{"compound": "fifth transition state in the aqueous cleavage of the Si-O bond of SiF3-OAs(OH)2 (a cluster model of arsenic-doped oxide) by HF", "system": "3 further explicit waters, etchant at 1 mol/L, associative path; at this point: Si-O breaks", "method": "B3LYP-D4/C-PCM", "length of the Si–O bond to the leaving group [Å]": 2.711, "absolute value of the imaginary frequency [1/cm]": 53}
{"compound": "first intermediate in the aqueous cleavage of the Si-O bond of SiF2-O in the ring SiF2O(SiH2O)3 (a cluster model of SiO2) by F⁻", "system": "3 further explicit waters, etchant at 1 mol/L, associative path; at this point: adduct", "method": "B3LYP-D4/C-PCM", "length of the Si–O bond to the leaving group [Å]": 1.670}
{"compound": "the second intermediate in the aqueous cleavage of the Si-O bond of Si(OSiH3)2F-OSiH3 (a cluster model of SiO2) by H2SO4", "system": "3 further explicit waters, etchant at 1 mol/L, its parts already together, associative path; at this point: adduct", "method": "B3LYP-D4/C-PCM", "length of the Si–O bond to the leaving group [Å]": 1.918}
{"compound": "intermediate in the aqueous cleavage of the Si-O bond of SiH-O at a corner of the cage Si4O6, whose other corners bear H (a cluster model of hydrogen silsesquioxane) by HF2⁻", "system": "3 further explicit waters, etchant at 1 mol/L, associative path; at this point: adduct", "method": "B3LYP-D4/C-PCM", "length of the Si–O bond to the leaving group [Å]": 1.714, "d(Si–F) of the new bond [Å]": 1.750, "angle subtended at the central atom by the added group and the leaving group [deg]": 90}